{"compound": "BaSrRu2O6", "space_group": "Amm2", "system": "+2.4% biaxial strain in the (001) plane", "method": "PBEsol", "volume [Å³ per atom]": 13}
{"compound": "InAgHf2O6", "space_group": "I-42m", "method": "SevenNet-0 (machine-learned potential)", "volume [Å³ per atom]": 13}